| formula | system | functional | remark | reaction Gibbs energy, ΔrG, at T = 700 K and p = 1 bar [kJ/mol] |
|---|---|---|---|---|
| gas-phase reaction TaCpCl4 → TaCl4 + Cp | - | ωB97M-V//PBE0-D3(BJ) | not checked against measurements | 131 |
| the gas-phase reaction Rh(Me-amd)(C2H4)2 + H2 → RhH(C2H4)2 + HMe-amd | Me-amd: N,N'-dimethylacetamidinato | ωB97M-V//PBE0-D3(BJ) | not checked against measurements | 36 |
| gas-phase reaction CuCp(PMe3) → CuCp + PMe3 | - | ωB97M-V//PBE0-D3(BJ) | this method missed its lab check; unsure, as CCSD(T) disagrees | 100 |